Computed values

Calculations on a hexagonal wurtzite Ga$_{0.67}$Sc$_{0.33}$N(0001) slab between the Al-terminated (001) surfaces of two RhAl electrodes shorted together (thickness 8 cation planes, zigzag-chain ordered alloy (minority cation), CsCl-type RhAl electrodes strained to the film's lattice, abrupt monodomain model, planes counted from the electrode P points away from) with r2SCAN+rVV10 (remark: not checked against measurements) yield an out-of-plane polar off-centering of cations relative to anions in cation plane 7 of 0.60 Å and an out-of-plane polar off-centering of cations relative to anions in cation plane 8 of 0.65 Å. Calculations on a wurtzite-phase ZnO (0001) layer between two grounded Zr (0001) contacts (8 cation planes thick, hcp Zr strained to fit the film, single domain, planes counted from the interface that the polarization points away from) with r2SCAN+rVV10 (remark: not checked against measurements; an interface reacted) yield an out-of-plane polar off-centering of cations relative to anions in cation plane 7 of 0.73 Å and an out-of-plane polar off-centering of cations relative to anions in cation plane 8 of -3.47 Å. Calculations on a hexagonal wurtzite Al$_{0.67}$Sc$_{0.33}$N(0001) slab between the Ti-terminated (111) surfaces of two TiN electrodes shorted together (8 cation planes thick, ordered alloy with zigzag chains of the rarer cation, rock-salt TiN strained to fit the film, abrupt single-domain model, with Al in place of all the outermost cations at its top interface, polarized toward the top interface, planes counted from the interface that the polarization points away from) with r2SCAN+rVV10 (remark: not checked against measurements; the electrode is strained by up to 5.6%) yield an out-of-plane polar off-centering of cations relative to anions in cation plane 7 of 0.53 Å and an out-of-plane polar off-centering of cations relative to anions in cation plane 8 of 0.55 Å. With r2SCAN+rVV10, we obtain for a shorted capacitor of wurtzite Zn0.67Mg0.33O (0001) between N-ended ZrN(111) electrodes (8 cation planes thick, ordered alloy with zigzag chains of the rarer cation, rock-salt ZrN strained to fit the film, abrupt single-domain model, planes counted from the interface that the polarization points away from) (remark: not checked against measurements; an electrode reconstructed) an out-of-plane polar off-centering of cations relative to anions in cation plane 7 of 0.59 Å and an out-of-plane polar off-centering of cations relative to anions in cation plane 8 of 0.61 Å. With r2SCAN+rVV10, we obtain for a w-AlN(0001) capacitor (Al(111) electrodes, shorted, V = 0) (8 cation planes thick, fcc Al strained to fit the film, abrupt single-domain model, polarized from bottom to top, with one N vacancy in the layer of cation plane 6 from the bottom, one per 58 Å², neutral cell, planes counted from the interface that the polarization points away from) (remark: not checked against measurements; an electrode reconstructed) an out-of-plane polar off-centering of cations relative to anions in cation plane 7 of 0.64 Å and an out-of-plane polar off-centering of cations relative to anions in cation plane 8 of 0.67 Å. Calculations on a hexagonal wurtzite AlN(0001) slab between the Ti-terminated (111) surfaces of two TiN electrodes shorted together (8 cation planes thick, rock-salt TiN strained to fit the film, abrupt single-domain model, with 1/3 N added for each outermost cation at its top interface, polarized away from the top interface, planes counted from the interface that the polarization points away from) with r2SCAN+rVV10 (remark: not checked against measurements) yield an out-of-plane polar off-centering of cations relative to anions in cation plane 7 of 0.58 Å and an out-of-plane polar off-centering of cations relative to anions in cation plane 8 of 0.62 Å.